First-principles data

Formula  Symmetry  Case  Method  Result
CuGaW2O8  P2, #3  (001) biaxial strain, ε = +3%  PBEsol  strain energy 13.92 meV/atom; mean in-plane normal stress in the tension-positive convention 6.460 GPa
Sc3YAl2N6  Pmm2, #25  -  HSE06  computed direct band gap 1.549 eV